## polar Pca2₁ Hf0.5Zr0.5O2 containing Sr on 6.25% of cation sites together with compensating O-site vacancies on 3.12% of O sites, (111)-oriented film at 0% biaxial strain, single Hf15Zr15Sr2O62 special quasirandom structure
DFT (r2SCAN) results
remark: not checked against measurements
lattice constant a: 5.287 Å
lattice constant b: 5.060 Å
lattice constant c: 5.130 Å